Simulation summary

* reaction 2 MoO2Cl2(g) + 8 HCOOH(g) → Mo(s) + MoCl4(g) + 8 CO2(g) + 4 H2(g) + 4 H2O(g): rev-vdW-DF2 (remark: this method missed its lab check, putting depositions too far uphill) ΔEel for the reaction 0.67 eV, Gibbs free energy of reaction at 200 °C and 1 bar partial pressure of each gas -4.03 eV, Gibbs free energy of reaction at 300 °C and 1 bar partial pressure of each gas -4.84 eV, Gibbs free energy of reaction at 400 °C and 1 bar partial pressure of each gas -5.67 eV
* the reaction Ru(dmpd)2(g) + 3/2 CH3OH(g) → Ru(s) + 7 C2H4(g) + 3/2 CO(g), dmpd: 2,4-dimethylpentadienyl: optB88-vdW//rev-vdW-DF2 (remark: this method missed its lab check, putting depositions too far uphill) ΔEel for the reaction 4.48 eV, Gibbs free energy of reaction at 200 °C and 1 bar partial pressure of each gas -0.86 eV, Gibbs free energy of reaction at 300 °C and 1 bar partial pressure of each gas -1.85 eV, Gibbs free energy of reaction at 400 °C and 1 bar partial pressure of each gas -2.84 eV